Simulation summary

| Compound | Symmetry | Functional | Result |
|---|---|---|---|
| Sr2Ni2AsP | P-6m2 | DFT-r2SCAN | elastic stiffness C11 155 GPa; elastic stiffness C12 70.0 GPa; elastic stiffness C13 40.4 GPa; elastic stiffness C33 118 GPa; elastic stiffness C44 37.8 GPa |
| Ni6SiTe2 | I4mm | DFT-r2SCAN | per-atom electron population of the occupied Te(5p) states 4.3; occupied Te 5p band centre relative to E_F -4.71 eV |
| Ba3AlP3 | Pnma | DFT-r2SCAN | band gap E_g neglecting spin-orbit coupling (r2SCAN) 0.79 eV |
| Cu5Ga | P-62m | DFT-r2SCAN | electronic density of states at the Fermi level N(E_F) 0.27 per eV per atom |
| HfRuGe | P-62m | DFT-r2SCAN | Im ε_inter at ħω = 3 eV 20; Im ε_inter at ħω = 5 eV 11 |
| FeGe | Pnma | DFT-r2SCAN | Im ε_inter at ħω = 0.5 eV 51; Im ε_inter at ħω = 0.75 eV 40; Im ε_inter at ħω = 1 eV 31; Im ε_inter at ħω = 1.25 eV 28; Im ε_inter at ħω = 1.5 eV 26; Im ε_inter at ħω = 2 eV 19 |
| Sr3TiMoO7 | Imm2 | r²SCAN+U | elastic stiffness C44 73.4 GPa; elastic stiffness C55 71.7 GPa; elastic stiffness C66 81.5 GPa |
| Hf3CuZn2 | P4/mmm | DFT-r2SCAN | mean ε2 over 800–2500 nm (interband only, no Drude term) 30 |
| CaIrZnGe | R3m | DFT-r2SCAN | CIELAB lightness L* 78; a* value 3; CIELAB b* 3; chroma in the CIE L*a*b* colour space 4 |
| MnPd3Pt4 | C2/m | DFT-r2SCAN | volume per atom 15 A^3/atom |
| Sr2Co3O8 | P-1 | r²SCAN+U | hull distance 70 meV per atom; ρ_calc 5.10 g/cm3 |
| Sr(SCN)2 | C2/c | DFT-r2SCAN | electron effective mass along [010] 1.1 m_0; electron effective mass m_e* at 17° from a 3.5 m_0; electron m* at 17° relative to the a–b plane normal 6.1 m_0 |
| C12H28Cl2CuN4O2 | P-1 | r²SCAN+rVV10 | net spin moment 0.0 μB per atom |
| Cs2CoBr2F2 | C2/m | DFT-HSE06 | theoretical electronic band gap 4.7 eV |
| LaV(PO4)2 | C2 | r²SCAN+U | bulk-to-shear modulus ratio 1.89; longitudinal sound velocity 6.22 km/s; transverse elastic wave velocity v_t 3.47 km/s; Debye-averaged speed of sound 3.86 km/s; θ_Debye 494 K; minimum lattice thermal conductivity κ_min 1.4 W/mK |
| LaCu2InSi | P4/nmm | DFT-r2SCAN | elastic shear modulus 56.4 GPa; Young's modulus E 141 GPa; Poisson's ratio 0.25; ρ_calc 7.12 g/cm3; B 95.4 GPa; elastic anisotropy index Aᵁ 0.18 |
| SrAl2Te4 | I4/m | r²SCAN+rVV10 shifted to the HSE06 gap | long-wavelength refractive index 2.58; electronic dielectric constant 6.66; n at 589 nm 2.81; birefringence in the long-wavelength limit 0.174; birefringence value (Δn) at λ = 589 nm 0.235; direct absorption edge (α = 1 μm⁻¹) 3.18 eV |
| TaCoRuRh | Pmmm | DFT-r2SCAN | volume per atom 14 A^3/atom |
| orthorhombic perovskite BaPuO3 | - | r²SCAN shifted to the HSE06 gap | n_a(589 nm) 2.22; n (E ∥ b, λ = 589 nm) 2.27; refractive index n_c at 589 nm 2.23 |
| NbFe2Pt3 | P4/mmm | r²SCAN + SOC | MAE density 3.89 MJ/m³; E_MCA 1.1 meV per magnetic atom |
| SrInIrO6 | P-31c | DFT-HSE06 | theoretical electronic band gap 0.6 eV |
| NaLi2TlBr6 | R3 | r²SCAN+rVV10 | hull distance 19 meV per atom; atomisation energy per atom 2.83 eV per atom; ρ_calc 4.53 g/cm3; formation energy with SOC -1.257 eV per atom |
| AgCu3Co4O12 | Im-3 | r²SCAN+U | ratio of absorption cross-section to particle volume for a small sphere suspended in water at wavelengths of 400 to 700 nm 11 μm²/μm³; ratio of absorption cross-section to particle volume for a small sphere suspended in water at wavelengths of 700 to 1350 nm 4.1 μm²/μm³ |
| K2UBr2Cl4 | C2/m | r²SCAN+U | volume per atom 34 A^3/atom |
| Ti3Ni2Pd2As4 | Pm | DFT-r2SCAN | per-atom electron population of the occupied Ti(3d) states 2.9; occupied Ti 3d band centre relative to E_F -2.33 eV; per-atom electron population of the occupied Ni(3d) states 8.9; occupied Ni 3d band centre relative to E_F -2.45 eV; per-atom electron population of the occupied Pd(4d) states 9.2; occupied Pd 4d band centre relative to E_F -3.82 eV |
| Pd2US4 | I41/a | DFT-r2SCAN | m* of holes parallel to the (001) plane 14 m_0; c-axis hole effective mass 13 m_0 |
| RbScF4 | Cmcm | r²SCAN + SOC | VB spin splitting 0.00 meV; valence-band spin-splitting coefficient α 0.00 eV Å; magnitude of the conduction-band spin splitting 0.00 meV; conduction band spin splitting parameter α_c 0.00 eV Å |
| Rb3Tl2Br9 | P-3m1 | r²SCAN + SOC | VB spin splitting 0.00 meV; valence-band spin-splitting coefficient α 0.00 eV Å; magnitude of the conduction-band spin splitting 0.00 meV; conduction band spin splitting parameter α_c 0.00 eV Å |
| PdAu5Bi4 | I4 | DFT-r2SCAN | palladium 4d density of states at the Fermi energy per eV per palladium atom 0.30; gold 5d density of states at the Fermi energy per eV per gold atom 0.11; bismuth 6s density of states at the Fermi energy per eV per bismuth atom 0.021; bismuth 6p density of states at the Fermi energy per eV per bismuth atom 0.64 |
| CaRh2 | P6_3/mmc | DFT-r2SCAN | width of the hyperbolic region 0.00 eV; mean ε2 over 800–2500 nm (interband only, no Drude term) 46 |
| LiPmTe2 | R-3m | r²SCAN+rVV10 shifted to the HSE06 gap | long-wavelength refractive index 2.79; electronic dielectric constant 7.76; n at 589 nm 3.22; birefringence in the long-wavelength limit 0.118; birefringence value (Δn) at λ = 589 nm 0.223; direct absorption edge (α = 1 μm⁻¹) 2.65 eV |
| Li4NiPdO6 | C2 | r²SCAN+U | energy separation between the two highest valence bands 0.25 eV |